PET-OMAD-S (machine-learned potential) run on La2YFe3Si6 in No. 12, strained +3.38% in shear between [100] and [010] (remark: without LO-TO splitting) finished: highest zone-center phonon frequency = 404 cm⁻¹
MS1 run on Ru2AlNi in No. 25 finished: density of states within about 0.2 eV of the Fermi level = 0.591 states/eV per atom, mean Fermi velocity = 3.523 10⁵ m/s